First-principles data

Li8HgCd3Cl16 [P2/m] | r2SCAN+rVV10 | density: 3.30 g/cm³ | cohesive energy: 3.08 eV/atom
aluminum in the (001) face of silicon at +2 percent strain with the iodine chemical potential set to Δμ = −0.4 eV | DFT (r2SCAN) | clearing potential: -1.16 eV | mean surface stress: -0.432 N/m | distance to a phase boundary: 0.63 eV
7 µm of 2H-AlGaN2, doped to 1e16 cm⁻³ | DFT-PBEsol | energy above the binaries: 7.9 meV per atom
InAs/In$_4$PAs$_3$ heterostructure with a cation-first interface and +1% strain in In$_4$PAs$_3$ | Our DFT code (LDA) (remark: positive if it keeps its carrier in the second material) | valence band offset: -0.0440 eV | conduction band offset: -0.130 eV
KBa4B3N6 [Im-3m] | r2SCAN+U ΔSCF, scaled to measurement | estimated energy of Eu²⁺'s lowest 4f-5d absorption: 2.44 eV
orthorhombic RbBaInTe$_3$ [Cmcm] | hybrid DFT (HSE06) | calculated least direct gap: 1.39 eV
delafossite YCuO$_2$ [R$\bar{3}$m] | DFT (r2SCAN) | calculated least direct gap: 2.95 eV
orthorhombic Ba$_5$Nb$_2$O$_{10}$ [Cmc2$_1$] | hybrid DFT (HSE06) | calculated band gap: 4.17 eV
GaP containing 1.2×10¹⁶ magnesium atoms/cm³ at a strain of +0.45% | VASP (r2SCAN) | binding energy: 46.0 meV | rms radius: 2.45 nm | freeze-out temperature: 115 K
threefold oxygen vacancy next to the dopant in Si-doped ZrO$_2$ at Δμ(O) = −4.5 eV | VASP (PBEsol, Makov-Payne) (remark: Fermi level 2 eV below the conduction edge) | formation energy: 0.330 eV
Ni2DySb2 [P4/nmm] | DFT (r2SCAN) | formation energy: -0.59 eV per atom
tetragonal indium arsenate [I4$_1$/a] | r2SCAN+rVV10 | formation energy: -1.65 eV per atom; vs measured: InAsO4 (phase not stated): formation enthalpy = -233.8 kcal/mol (298 K)